Calculated properties

Calculations on C4Ge2Pb3Si3 (space group P3m1) (under 20 GPa pressure) with PBE yield a volume of 15.1 Å³/atom.
Calculations on GaAlN2 (space group P3m1) (P3m1 order with 25% unlike pairs) with PBE yield a lattice constant a of 3.173 Å, a lattice constant c of 20.55 Å, a density of 4.625 g/cm³ and a mean distance to the nearest neighbour of 1.925 Å.
With PBE, we obtain for BeO4S (space group I-4) (under 4 GPa pressure) (remark: without LO-TO splitting) a highest zone-center phonon frequency of 1081 cm-1.
Calculations on NbO8Ta2V (space group Cmmm) (biaxial ε_∥ = -2%, (010) plane) with PBEsol yield a net magnetic moment of 0.24 μB/atom.
With PBE+U, we obtain for Co2FeMoO6 (space group R3) a formation energy of -1.58 eV/atom.
With PET-MAD-S 1.6 (machine-learned potential), we obtain for AlInNSb (space group R3m) a formation energy of -0.11 eV/atom.
With LDA, we obtain for BaCu4O4Pb (space group I-4m2) a computed smallest direct gap of 1.587 eV.
With PBEsol, we obtain for MgY4ScFe2 (space group R-3m) a density of states within about 0.2 eV of the Fermi level of 1.707 states/eV per atom, a spin polarisation near the Fermi level of -47.01 % and a largest spin moment on one atom of 2.368 μB.
With AM05, we obtain for AlCd2 (space group I4/mmm) (same cell size and shape as AlAu2) a density of states within about 0.2 eV of the Fermi level of 0.364 states/eV per atom.
Calculations on a free-standing 2D crystal of GeO2V2 with RPBE (remark: doubtful) yield a work function of 5.16 eV.
With PBE+U, we obtain for Ag3Fe2VO6 (space group C2/m) a largest spin moment on one atom of 4.280 μB.
Calculations on TiIn (space group Pm-3m) with vdW-DF-cx yield a mean Fermi velocity of 2.314 10⁵ m/s.